According to r2SCAN+rVV10, the etch step (*Si)2(*SiH)Si(NH2) + H2O(g) → (*Si)2Si(NH2)(OH) + *SiH2 (H2O breaking the Si-Si dimer bond) on Si(100)-(2×1), with one NH2 and one H on each dimer, and every NH2 on the same side of the row (1.18 nm² cell) (remark: its k-points omit Γ, so the gap may be too wide) has a highest occupied level of the slab (before the step, relative to vacuum) of -4.54 eV, a lowest unoccupied level of the slab (before the step, relative to vacuum) of -3.02 eV, a highest occupied level of the slab (after the step, with any gaseous product gone, relative to vacuum) of -4.45 eV and a lowest unoccupied level of the slab (after the step, with any gaseous product gone, relative to vacuum) of -2.88 eV. At the HSE06 on r2SCAN geometries level, an O atom (bonded to 1 In and 2 Ga at 1.83 to 2.23 Å) in amorphous indium gallium zinc oxide with an atomic ratio of In:Ga:Zn = 2:1:3 (pristine, quenched model 4) (remark: such values missed their lab check; a learned potential made the glass) shows a quadrupole coupling C_Q of ¹⁷O of 4.23 MHz. At the transition-state theory on RPBE//r2SCAN+rVV10 level, the reaction O-TaCl4* + H2O → O-TaCl3(OH)* + HCl (co-reactant's ligand exchange; following O-H* + TaCl5 → O-TaCl4* + HCl; the grafted Ta is bonded to two O of the surface) on monoclinic HfO2(001) hydroxylated to 7.6 bridging OH/nm² (in-plane supercell area of 1.06 nm²) (remark: r2SCAN+rVV10 missed its lab check on barriers; a higher saddle may lie on the way; the barrier may be largely the molecule's release from another site) shows a log10 of the rate of crossing the barrier in s⁻¹ (from the gas at 1 Torr, per free site, 300 °C) of 0.8, a log10 of the rate of crossing the barrier in s⁻¹ (from the gas at 1 Torr, per free site, 400 °C) of 1.3, a log10 of the rate constant of crossing the barrier in s⁻¹ (from the adsorbed state, 100 °C) of 4.1, a log10 of the rate constant of crossing the barrier in s⁻¹ (from the adsorbed state, 200 °C) of 6.3, a log10 of the rate constant of crossing the barrier in s⁻¹ (from the adsorbed state, 300 °C) of 7.7 and a log10 of the rate constant of crossing the barrier in s⁻¹ (from the adsorbed state, 400 °C) of 8.7. According to rev-vdW-DF2, the decomposition of surface-bound RhF6 to surface-bound RhF5 and F on Rh(111) with 6.0 coadsorbed NH per nm² (in-plane cell area 1.01 nm²) (remark: the layer rearranges into a higher form than its reference, and a lower one may exist) has a Rh-F distance in the transition state (breaking bond) of 2.56 Å, a magnitude of the transition state's imaginary frequency (rigid slab) of 131 cm-1, a net Bader charge on the adsorbate in the transition state of -1.88 e and a zero-point correction to the forward barrier of -0.02 eV. According to RPBE on rescaled r2SCAN geometries, the Mn_Co–F_Co pair (with F off-center) in Co (Fm-3m, no. 225) (supercell of 108 sites, pair distance 2.94 Å, ideal sites 2.48 Å apart, no shared host neighbours, F with 4 neighbouring Co) (remark: the same calculation in r2SCAN missed its lab check on indium's pairs in Cu and Ag; may include binding to the vacancy beside F) has a binding energy (positive if they attract) of 0.053 eV. According to ωB97X-D3(BJ), the reactant complex of the gas-phase oxidative addition WCp2 + N2H4 → W(NH2)2Cp2 (2S+1 = 3) has an entropy at 298 K and 1 bar relative to the separated reactants of -120.9 J/(mol K), a total Hirshfeld charge on the first reactant's atoms of 0.05 e and a net spin population on the first reactant's atoms of 1.96. According to r²SCAN, Ag substituting for Al at the (112)[1-10] symmetric tilt grain boundary in θ-CuAl2 (most stable site, one solute atom per 0.83 nm²) has a shortest Ag-Cu distance from the solute of 2.66 Å, a shortest Ag-Al distance from the solute of 2.70 Å and a Voronoi volume of the Ag solute of 16.3 Å³. At the r2SCAN+rVV10 level, a ferroelectric o-phase (Pca21) Hf0.5Zr0.5O2 (001) layer between two grounded Mo (110) contacts (8 cation planes thick, ordered alloy, bcc Mo strained to fit the film, abrupt single-domain model, polarization counted from cubic fluorite, with Mg in place of all the outermost cations and 1 O removed for each outermost cation at its top interface) (remark: not checked against measurements) shows a difference between the polarities in the two interfaces' mean electron barrier (polarized up minus down) of 0.06 eV, an energy difference between the polarities (polarized up minus down) of -0.38 J/m² and a voltage on the top electrode that makes both polarities equally stable (to first order) of 0.37 V. According to harmonic transition-state theory on r2SCAN+rVV10//rev-vdW-DF2, surface decomposition of MoO2Br* to MoO2* + Br* on the Si termination of Mo5Si3(110) (remark: the same calculation in rev-vdW-DF2 missed its lab check on barriers; no saddle, and the path may rise further) has a log10 of the forward rate constant in s⁻¹ (200 °C) of 8.2, a log10 of the forward rate constant in s⁻¹ (300 °C) of 9.0, a log10 of the forward rate constant in s⁻¹ (400 °C) of 9.6 and a log10 of the backward rate constant in s⁻¹ (300 °C, per site at unit coverages) of 8.9. According to r²SCAN, a Ga atom (neighbours O at 1.83, 1.85 and 1.89 Å; H at 1.65 Å; nearest metal Ga at 3.19 Å; 1.64 Å from the defect) at an O vacancy holding one H (charge +1; as H on metal; the missing O was bonded to 1 In and 2 Ga; nearest metals Ga at 1.6 Å, In at 2.2 Å, Ga at 2.8 Å, In at 3.4 Å and Ga at 3.6 Å) in a-InGaO (In:Ga = 1:1) (remark: not checked against measurements; a learned potential made the glass; includes a lasting rearrangement of the glass; without the cell's charged background, about 0.2 eV higher per unit of positive charge; with the core hole its sign may differ) has an initial-state Ga 1s binding-energy shift (relative to its element's mean in the defect-free film) of 0.71 eV and an initial-state Ga 1s binding-energy shift (relative to the same atom without the defect) of 0.77 eV. According to r²SCAN, wurtzite AlN co-doped with Ca (8.33% of cation sites) and Hf (8.33% of cation sites) ((0001)-oriented film at +2% epitaxial strain, biaxial, one Al40Ca4Hf4N48 special quasirandom structure, uniform switching through the hexagonal layered (h-BN-type) phase) (remark: not checked against measurements) has a switching barrier of 243.9 meV per formula unit, an energy of the reversed state relative to the start, with the dopants left in place of 12.4 meV per formula unit and a spontaneous polarization (half the charge switched along c) of 111.8 μC/cm². At the HSE06 on r2SCAN geometries level, an O atom (bonded to 1 Ga and 3 Zn; 2.51 Å from the defect) at interstitial H (charge -1; as H on metal; nearest metals Zn at 1.6 Å, Zn at 1.8 Å, Zn at 3.0 Å, Zn at 3.0 Å and Zn at 3.2 Å) in a-GaZnO (Ga:Zn = 1:5) (remark: such values missed their lab check; a learned potential made the glass; usually not the lowest form at this charge; the sign means little, as η is near 1) shows a quadrupole coupling C_Q of ¹⁷O of -1.97 MHz.